Calculated properties

At the level of a mean-field microkinetic model on optB88-vdW//rev-vdW-DF2 (worse than guessing on published processes), thermal Ir ALD on Ir(100) with [Ir(hfac)(CO)2] as precursor and O2 as co-reactant (doses: 10 Pa for 2 s then 100 Pa for 10 s, with 5 s purges, hfac: hexafluoroacetylacetonate) (remark: this model missed its lab check; the model has no sink for the precursor's carbon, so any that stays limits growth; etching, with solid IrO2 favoured; that may be false, as this functional puts deposition too far uphill; the outcome rests on a by-product's vapour pressure, which is very unsure; etching may be this functional's error) shows a net Ir growth per cycle (400 °C) of -2.1 atoms/nm².